First-principles data

Si on C's site near the interface of nitrided SiO2 on the polar faces of 4H-SiC, 0.4 Å into the 4H-SiC from interface 2, the C face, (000-1), of 4H-SiC against nitrided SiO2, at a site bonded to 1 O + 3 Si | TASK (remark: one site in one model; one charge is only metastable; includes a wider rearrangement of the stack; not converged with the cell's size; the same calculation in HSE06 missed its lab check) | E(+2/+1) − E<sub>V</sub> in terms of the 4H-SiC valence band edge -0.55 eV